Simulation summary

When Sc₂FeGa₃ (space group #2) is calculated with r²SCAN, the resistivity times mean free path along worst axis is 45.5 ×10⁻¹⁶ Ω m². We ran HSE on NaAg₂SnF₈ (space group #10) and found that its calculated band gap is 1.19 eV. We ran HSE on HgPdCl₆ (space group #163) and found that its calculated band gap is 2.28 eV. When NbRu₄Sn₃ (space group #139) is calculated with r²SCAN, the elastic constant (C11) is 322 GPa, the elastic constant (C12) is 166 GPa, the elastic constant (C13) is 144 GPa, the elastic constant (C33) is 341 GPa, the elastic constant (C44) is 70.9 GPa and the elastic constant (C66) is 65.6 GPa.